r²SCAN gives 2H-germanium carbide (started as wurtzite) an average volume per atom of 11.9 Å³/atom.